Computed values

amorphous HfO2 with 6.7 OH groups/nm², Hf atom (in C4H13HfN2O; bonded to 2 N and O, and to 2 O of the surface) of the adsorbed product of the step O-Hf(NMe2)3* + H2O → O-Hf(NMe2)2(OH)* + HNMe2 (earlier: Hf(NMe2)4 binds at O-H and loses NMe2 as HNMe2), adsorbed at a surface density of 0.84 × 10¹⁴ per cm²; r2SCAN ΔSCF on r2SCAN+rVV10 geometries (remark: not checked against measurements; one small patch, and a learned potential made the glass; the product may have lower forms; less sure for a transition metal in a compound); Hf 4f7/2 core-level binding energy shift relative to hafnium bonded to 4 nitrogen atoms in gas-phase tetrakis(dimethylamido)hafnium: 0.10 eV; initial-state contribution to the Hf 4f7/2 core-level shift relative to Hf bonded to 4 N in gaseous Hf(NMe2)4: 0.75 eV; core-hole screening contribution to the Hf 4f7/2 BE shift, referenced to Hf bonded to 4 N in gaseous tetrakis(dimethylamino)hafnium: -0.65 eV